DFT results

Compound & Symmetry & System & measured & Theory & Remark & γ$_{surf}$ [J/m^2] \\
\hline
cubic NiS & Fm$\bar{3}$m & (110) surface, slab thickness = 13.2 Å & - & DFT (PBE) & doubtful: it includes the strain energy of another functional's geometry & 0.7 \\
NbS2 & I41/amd & (001) surface, 4.8 Å film & - & DFT (PBEsol) & - & 0.6 \\
monoclinic RuCoAl$_{2}$ & P2$_{1}$ & (001) surface, slab thickness = 9.3 Å & - & DFT (LDA) & - & 2.6 \\
bcc Fe & Im$\bar{3}$m & (001) surface, slab thickness = 9.8 Å & Fe (Im-3m): mean surface energy 1.95 J/m² (in ultra high vacuum or helium) & MEAM (force field) & - & 2.5 \\
rocksalt TiN & - & (001) surface, slab thickness = 6.4 Å & - & DFT (PBEsol) & doubtful: it includes the strain energy of another functional's geometry & 1.5 \\
Al2InGaTe3Se & Immm & (010) surface, 11.7 Å film & - & PET-OMat-S (machine-learned potential) & - & 0.1 \\
orthorhombic WMo$_{2}$Si$_{6}$ & C222 & (001) surface, slab thickness = 6.6 Å & - & DFT (PBEsol) & - & 2.3 \\
MgZn3O4 & Cm & (010) surface, 8.1 Å film & - & DFT (r2SCAN) & doubtful: it includes the strain energy of another functional's geometry & 1.3 \\
face-centered cubic Pd & - & (001) surface, slab thickness = 15.5 Å & Pd (fcc, Fm-3m): mean surface energy 2.1 J/m² & DFT (PBEsol) & - & 1.9 \\
cubic AlN & Fm$\bar{3}$m & (001) surface, slab thickness = 10.1 Å & - & DFT (PBE) & doubtful: it includes the strain energy of another functional's geometry & 1.2 \\
scheelite-type CaMoO$_{4}$ & - & (001) surface, slab thickness = 11.3 Å & - & DFT (PBEsol) & - & 0.5 \\
cubic NiTi$_{2}$ & Fm$\bar{3}$m & (111) surface, slab thickness = 13.3 Å & - & PET-OMat-S (machine-learned potential) & - & 1.3 \\
trigonal Sc$_{2}$InAl$_{3}$N$_{6}$ & P31m & (10$\bar{1}$0) surface, slab thickness = 4.9 Å & - & DFT (PBEsol) & - & 1.7 \\
tetragonal AgCuZn$_{2}$ & P4/mmm & (110) surface, slab thickness = 6.4 Å & - & WC & - & 1.6 \\
monoclinic ZrO2 & P21/c & (001) surface, 5.3 Å film & ZrO2 (monoclinic, P21/c): mean surface energy 1.9 J/m² (surface enthalpy, derived from experimental data) & MACE-MPA-0 (machine-learned potential) & - & 0.9 \\
trigonal Ga$_{2}$AlSbAs$_{2}$ & P3m1 & (11$\bar{2}$0) surface, slab thickness = 8.3 Å & - & PBE+D3 & doubtful: it includes the strain energy of another functional's geometry & 0.7 \\